We ran PBEsol on the (100) surface of Cs₂PbF₂Cl₂ [#139] (4.9 Å film) and found that its electron affinity is 1.24 eV.
When the (100) surface of HfCuGe2 [P4/nmm] (5.6 Å film) is calculated with PET-OMAD-S (machine-learned potential), the surface energy is 1.83 J/m2.